DFT results

1. LiTaO2 in P63/mmc: r2SCAN density 9.42 g/cm3, ΔE vs. competing phases 56 meV/atom, cohesive energy 6.33 eV per atom
2. Ag16Ta15ReO48 in R-3, (012) surface: r2SCAN surface energy γ 1.22 J/m²
3. β-SrSi2 in I41/amd: r2SCAN net spin moment 0.00 Bohr magnetons per atom
4. triclinic La2W2O9: HSE06 computed minimum direct band gap 4.63 eV, density 7.44 g/cm3, ΔE vs. competing phases -5 meV/atom
5. ZrPt8 in I4/mmm: r2SCAN+rVV10 atomic volume 15.5 Å3/atom
6. InAlO3 in C2/m: HSE06 computed bandgap 4.34 eV
7. chalcopyrite MgSnAs2: HSE06 computed minimum direct band gap 1.25 eV
8. ScNiAl in P-62m: r2SCAN formation energy from the elements -0.64 eV per atom
9. Ti4MoC5 in R-3m, dilute limit of V doping: r2SCAN dissolution energy of vanadium -1.70 eV, vanadium solution energy E_sol at saturation -0.49 eV, misfit volume of V -2.8 Å³
10. Hg2BeTe3 in Cc: r2SCAN G-modulus 20 GPa, Young modulus 53 GPa
11. Ag3InGa2Se6 in I-4, interstitial Zn: the study of a defect in DD-RSH-CAM (with r2SCAN+rVV10's lattice and size correction) E_C − E_D (DD-RSH-CAM) 0.17 eV, distance of the deepest charge transition level from the closer band edge, calculated with DD-RSH-CAM 0.17 eV
12. epsilon-oxovanadium(V) phosphate in Cc, Si dopant on a P site: the study of a defect (r2SCAN, against HSE06's band edges, with one trapped carrier's self-interaction removed) defect formation energy (DFE) with E_F at the center of the band gap, under defect-favoring growth conditions 1.79 eV